crystal  space group  case  theory  remark  result
cubic In₂O₃  -  migration of the boron interstitial, path: the lowest for long-range travel, charge +3  r2SCAN  a rival form or path lies close; not checked against measurements  diffusion barrier at -1.5% volume change under isotropic (hydrostatic) strain 1.744 eV; diffusion barrier at +1.5% volume change under isotropic (hydrostatic) strain 1.800 eV; diffusion barrier with -2% equibiaxial strain applied in the (001) plane (most favourable orientation) 1.642 eV; diffusion barrier with +2% equibiaxial strain applied in the (001) plane (most favourable orientation) 1.624 eV; E_m under [110] uniaxial stress at -1% strain (most favourable orientation) 1.697 eV; E_m under [110] uniaxial stress at +1% strain (most favourable orientation) 1.767 eV
hexagonal La₂O₃  P3̄m1  migration of the nickel interstitial, path: the lowest for long-range travel within one plane, charge 0  r2SCAN  a rival form or path lies close; not checked against measurements  diffusion barrier at -1.5% volume change under isotropic (hydrostatic) strain 0.649 eV; diffusion barrier at +1.5% volume change under isotropic (hydrostatic) strain 0.729 eV; hopping barrier for (001) biaxial strain of -2% 0.363 eV; hopping barrier for (001) biaxial strain of +2% 0.975 eV; E_m under [100] uniaxial stress at -1% strain (most favourable orientation) 0.657 eV; E_m under [100] uniaxial stress at +1% strain (most favourable orientation) 0.748 eV
Si  -  diffusion of silicon-site indium via silicon vacancies, path: the lowest for long-range travel, charge 0  r2SCAN  this method missed its lab check  diffusion barrier at -1.5% volume change under isotropic (hydrostatic) strain 2.306 eV; diffusion barrier at +1.5% volume change under isotropic (hydrostatic) strain 2.298 eV; diffusion barrier with -2% equibiaxial strain applied in the (001) plane (most favourable orientation) 2.271 eV; diffusion barrier with +2% equibiaxial strain applied in the (001) plane (most favourable orientation) 2.275 eV; E_m under [110] uniaxial stress at -1% strain (most favourable orientation) 2.279 eV; E_m under [110] uniaxial stress at +1% strain (most favourable orientation) 2.294 eV
GaN  -  migration of the titanium interstitial, path: the lowest for long-range travel within one plane, charge +2  r2SCAN  a change of spin could lower the barrier; the supercell may bias an open shell's anisotropy; a doubtful electronic state; not checked against measurements  diffusion barrier at -1.5% volume change under isotropic (hydrostatic) strain 2.094 eV; diffusion barrier at +1.5% volume change under isotropic (hydrostatic) strain 1.850 eV; hopping barrier for (001) biaxial strain of +2% 1.808 eV; E_m under [100] uniaxial stress at -1% strain (most favourable orientation) 1.920 eV; E_m under [100] uniaxial stress at +1% strain (most favourable orientation) 1.880 eV
Ir  -  migration of the fluorine interstitial, path: the lowest for long-range travel  PBEsol  this method missed its lab check  diffusion barrier at -1.5% volume change under isotropic (hydrostatic) strain 1.274 eV; diffusion barrier at +1.5% volume change under isotropic (hydrostatic) strain 1.278 eV; diffusion barrier with -2% equibiaxial strain applied in the (111) plane (most favourable orientation) 1.138 eV; diffusion barrier with +2% equibiaxial strain applied in the (111) plane (most favourable orientation) 1.223 eV; E_m under [100] uniaxial stress at -1% strain (most favourable orientation) 1.242 eV; E_m under [100] uniaxial stress at +1% strain (most favourable orientation) 1.251 eV
α-Al₂O₃  -  migration of the calcium interstitial, path: the lowest for long-range travel, charge +2  r2SCAN  a rival form or path lies close; not checked against measurements  diffusion barrier at -1.5% volume change under isotropic (hydrostatic) strain 3.549 eV; diffusion barrier at +1.5% volume change under isotropic (hydrostatic) strain 3.210 eV; hopping barrier for (001) biaxial strain of -2% 2.734 eV; hopping barrier for (001) biaxial strain of +2% 3.904 eV; E_m under [100] uniaxial stress at -1% strain (most favourable orientation) 3.285 eV; E_m under [100] uniaxial stress at +1% strain (most favourable orientation) 3.492 eV
β-Si₃N₄  -  migration of the boron interstitial, path: the lowest for long-range travel along one line, charge -1  r2SCAN  a rival form or path lies close; not checked against measurements  diffusion barrier at -1.5% volume change under isotropic (hydrostatic) strain 0.969 eV; diffusion barrier at +1.5% volume change under isotropic (hydrostatic) strain 0.753 eV; hopping barrier for (001) biaxial strain of -2% 1.715 eV; E_m under [100] uniaxial stress at -1% strain (most favourable orientation) 0.995 eV; E_m under [100] uniaxial stress at +1% strain (most favourable orientation) 0.732 eV
BN  F-43m  Zn migration by the interstitial mechanism, path: the lowest for long-range travel, charge +2  r2SCAN  a rival form or path lies close; not checked against measurements  diffusion barrier at -1.5% volume change under isotropic (hydrostatic) strain 1.530 eV; diffusion barrier at +1.5% volume change under isotropic (hydrostatic) strain 1.417 eV; diffusion barrier with -2% equibiaxial strain applied in the (001) plane (most favourable orientation) 1.676 eV; diffusion barrier with +2% equibiaxial strain applied in the (001) plane (most favourable orientation) 1.365 eV; E_m under [110] uniaxial stress at -1% strain (most favourable orientation) 1.468 eV; E_m under [110] uniaxial stress at +1% strain (most favourable orientation) 1.332 eV
4H-SiC  -  migration of the ruthenium interstitial, path: the lowest for long-range travel within one plane, charge +2  r2SCAN  a rival form or path lies close; not checked against measurements  diffusion barrier at -1.5% volume change under isotropic (hydrostatic) strain 3.434 eV; diffusion barrier at +1.5% volume change under isotropic (hydrostatic) strain 3.190 eV; hopping barrier for (001) biaxial strain of -2% 3.421 eV; hopping barrier for (001) biaxial strain of +2% 3.073 eV; E_m under [100] uniaxial stress at -1% strain (most favourable orientation) 3.298 eV; E_m under [100] uniaxial stress at +1% strain (most favourable orientation) 3.241 eV
Al  -  migration of the hydrogen interstitial, path: the lowest for long-range travel  PBEsol  a rival form or path lies close; this method missed its lab check  diffusion barrier at -1.5% volume change under isotropic (hydrostatic) strain 0.174 eV; diffusion barrier at +1.5% volume change under isotropic (hydrostatic) strain 0.169 eV; diffusion barrier with -2% equibiaxial strain applied in the (111) plane (most favourable orientation) 0.163 eV; diffusion barrier with +2% equibiaxial strain applied in the (111) plane (most favourable orientation) 0.150 eV; E_m under [100] uniaxial stress at -1% strain (most favourable orientation) 0.172 eV; E_m under [100] uniaxial stress at +1% strain (most favourable orientation) 0.171 eV
cubic Sc2O3  Ia-3  B migration by the interstitial mechanism, path: the lowest for long-range travel, charge +3  r2SCAN  a rival form or path lies close; not checked against measurements  diffusion barrier at -1.5% volume change under isotropic (hydrostatic) strain 2.193 eV; diffusion barrier at +1.5% volume change under isotropic (hydrostatic) strain 2.273 eV; diffusion barrier with -2% equibiaxial strain applied in the (001) plane (most favourable orientation) 1.999 eV; diffusion barrier with +2% equibiaxial strain applied in the (001) plane (most favourable orientation) 2.076 eV; E_m under [110] uniaxial stress at -1% strain (most favourable orientation) 2.154 eV; E_m under [110] uniaxial stress at +1% strain (most favourable orientation) 2.235 eV
hexagonal close-packed Ti  -  diffusion of titanium-site rhenium via titanium vacancies, path: the lowest for long-range travel within one plane  PBEsol  a rival form or path lies close; this method missed its lab check  diffusion barrier at -1.5% volume change under isotropic (hydrostatic) strain 0.755 eV; diffusion barrier at +1.5% volume change under isotropic (hydrostatic) strain 0.772 eV; hopping barrier for (001) biaxial strain of -2% 0.745 eV; hopping barrier for (001) biaxial strain of +2% 0.754 eV; E_m under [100] uniaxial stress at -1% strain (most favourable orientation) 0.778 eV; E_m under [100] uniaxial stress at +1% strain (most favourable orientation) 0.859 eV
HfO₂  Pca2₁  migration of the carbon interstitial, path: the lowest for long-range travel along one line, charge -2  r2SCAN  a rival form or path lies close; not checked against measurements  diffusion barrier at -1.5% volume change under isotropic (hydrostatic) strain 1.192 eV; diffusion barrier at +1.5% volume change under isotropic (hydrostatic) strain 1.000 eV; diffusion barrier under uniaxial [100] loading, strain -1% 1.122 eV; diffusion barrier under uniaxial [100] loading, strain +1% 1.071 eV
C  Fd-3m  Li migration by the interstitial mechanism, path: the lowest for long-range travel, charge +1  r2SCAN  this method missed its lab check  diffusion barrier at -1.5% volume change under isotropic (hydrostatic) strain 1.958 eV; diffusion barrier at +1.5% volume change under isotropic (hydrostatic) strain 1.850 eV; diffusion barrier with -2% equibiaxial strain applied in the (001) plane (most favourable orientation) 2.030 eV; diffusion barrier with +2% equibiaxial strain applied in the (001) plane (most favourable orientation) 1.774 eV; E_m under [110] uniaxial stress at -1% strain (most favourable orientation) 1.870 eV; E_m under [110] uniaxial stress at +1% strain (most favourable orientation) 1.810 eV
HfZrO₄  Pc  migration of the cobalt interstitial, an ordered alloy, path: the lowest for long-range travel along one line, charge 0  r2SCAN  a rival form or path lies close; the supercell may bias an open shell's anisotropy; a doubtful electronic state; not checked against measurements  diffusion barrier at -1.5% volume change under isotropic (hydrostatic) strain 1.784 eV; diffusion barrier at +1.5% volume change under isotropic (hydrostatic) strain 1.563 eV; hopping barrier for (001) biaxial strain of -2% 1.877 eV; hopping barrier for (001) biaxial strain of +2% 1.441 eV; diffusion barrier under uniaxial [100] loading, strain -1% 1.718 eV; diffusion barrier under uniaxial [100] loading, strain +1% 1.628 eV
Ru  -  diffusion of ruthenium-site titanium via ruthenium vacancies, path: the lowest for long-range travel  PBEsol  a rival form or path lies close; this method missed its lab check  diffusion barrier at -1.5% volume change under isotropic (hydrostatic) strain 2.389 eV; diffusion barrier at +1.5% volume change under isotropic (hydrostatic) strain 2.274 eV; hopping barrier for (001) biaxial strain of -2% 2.456 eV; hopping barrier for (001) biaxial strain of +2% 2.154 eV; E_m under [100] uniaxial stress at -1% strain (most favourable orientation) 2.302 eV; E_m under [100] uniaxial stress at +1% strain (most favourable orientation) 2.262 eV
Mo  -  diffusion of molybdenum-site palladium via molybdenum vacancies, path: the lowest for long-range travel  PBEsol  this method missed its lab check  diffusion barrier at -1.5% volume change under isotropic (hydrostatic) strain 1.294 eV; diffusion barrier at +1.5% volume change under isotropic (hydrostatic) strain 1.285 eV; diffusion barrier with -2% equibiaxial strain applied in the (110) plane (most favourable orientation) 1.170 eV; diffusion barrier with +2% equibiaxial strain applied in the (110) plane (most favourable orientation) 1.156 eV; E_m under [100] uniaxial stress at -1% strain (most favourable orientation) 1.284 eV; E_m under [100] uniaxial stress at +1% strain (most favourable orientation) 1.282 eV
m-ZrO₂  -  diffusion of zirconium-site niobium via zirconium vacancies, path: the lowest for long-range travel along one line, charge -3  r2SCAN  a rival form or path lies close; not checked against measurements  diffusion barrier at -1.5% volume change under isotropic (hydrostatic) strain 3.204 eV; diffusion barrier at +1.5% volume change under isotropic (hydrostatic) strain 3.008 eV; hopping barrier for (001) biaxial strain of +2% 3.158 eV; diffusion barrier under uniaxial [100] loading, strain -1% 3.180 eV; diffusion barrier under uniaxial [100] loading, strain +1% 3.048 eV
GaP  -  migration of the lithium interstitial, path: the lowest for long-range travel, charge +1  r2SCAN  not checked against measurements  diffusion barrier at -1.5% volume change under isotropic (hydrostatic) strain 0.668 eV; diffusion barrier at +1.5% volume change under isotropic (hydrostatic) strain 0.632 eV; diffusion barrier with -2% equibiaxial strain applied in the (001) plane (most favourable orientation) 0.674 eV; diffusion barrier with +2% equibiaxial strain applied in the (001) plane (most favourable orientation) 0.620 eV; E_m under [110] uniaxial stress at -1% strain (most favourable orientation) 0.645 eV; E_m under [110] uniaxial stress at +1% strain (most favourable orientation) 0.633 eV
CuAu-type InGaAs₂  -  migration of the lanthanum interstitial, an ordered alloy, path: the lowest for long-range travel within one plane, charge +3  r2SCAN  a rival form or path lies close; not checked against measurements  diffusion barrier at -1.5% volume change under isotropic (hydrostatic) strain 0.766 eV; diffusion barrier at +1.5% volume change under isotropic (hydrostatic) strain 0.750 eV; hopping barrier for (001) biaxial strain of -2% 0.729 eV; migration energy at -1% strain under uniaxial stress along [100] of the tetragonal cell, most favorable orientation 0.736 eV; migration energy at +1% strain under uniaxial stress along [100] of the tetragonal cell, most favorable orientation 0.742 eV
GaAs  -  diffusion of arsenic-site phosphorus via arsenic vacancies, path: the lowest for long-range travel, charge -1  r2SCAN  a rival form or path lies close; this method missed its lab check  diffusion barrier at -1.5% volume change under isotropic (hydrostatic) strain 2.451 eV; diffusion barrier at +1.5% volume change under isotropic (hydrostatic) strain 2.314 eV; diffusion barrier with -2% equibiaxial strain applied in the (001) plane (most favourable orientation) 2.514 eV; diffusion barrier with +2% equibiaxial strain applied in the (001) plane (most favourable orientation) 2.196 eV; E_m under [110] uniaxial stress at -1% strain (most favourable orientation) 2.367 eV; E_m under [110] uniaxial stress at +1% strain (most favourable orientation) 2.315 eV
MgO  Fm-3m  Ga migration by the interstitial mechanism, path: the lowest for long-range travel, charge +3  r2SCAN  a rival form or path lies close; not checked against measurements  diffusion barrier at -1.5% volume change under isotropic (hydrostatic) strain 0.771 eV; diffusion barrier at +1.5% volume change under isotropic (hydrostatic) strain 0.750 eV; diffusion barrier with -2% equibiaxial strain applied in the (001) plane (most favourable orientation) 0.537 eV; diffusion barrier with +2% equibiaxial strain applied in the (001) plane (most favourable orientation) 0.311 eV; E_m under [110] uniaxial stress at -1% strain (most favourable orientation) 0.700 eV; E_m under [110] uniaxial stress at +1% strain (most favourable orientation) 0.618 eV
alpha-quartz SiO₂  P3₂21  migration of the hafnium interstitial, path: the lowest for long-range travel along one line, charge +4  r2SCAN  depends on the cell's size; a rival form or path lies close; not checked against measurements  diffusion barrier at -1.5% volume change under isotropic (hydrostatic) strain 1.099 eV; diffusion barrier at +1.5% volume change under isotropic (hydrostatic) strain 1.033 eV; hopping barrier for (001) biaxial strain of -2% 1.323 eV; hopping barrier for (001) biaxial strain of +2% 0.762 eV; E_m under [100] uniaxial stress at -1% strain (most favourable orientation) 1.135 eV; E_m under [100] uniaxial stress at +1% strain (most favourable orientation) 1.035 eV
zincblende SiGe  -  migration of the chromium interstitial, an ordered alloy, path: the lowest for long-range travel, charge +1  r2SCAN  a rival form or path lies close; not checked against measurements  diffusion barrier at -1.5% volume change under isotropic (hydrostatic) strain 0.660 eV; diffusion barrier at +1.5% volume change under isotropic (hydrostatic) strain 0.572 eV; diffusion barrier with -2% equibiaxial strain applied in the (001) plane (most favourable orientation) 0.693 eV; diffusion barrier with +2% equibiaxial strain applied in the (001) plane (most favourable orientation) 0.543 eV; E_m under [110] uniaxial stress at -1% strain (most favourable orientation) 0.620 eV; E_m under [110] uniaxial stress at +1% strain (most favourable orientation) 0.586 eV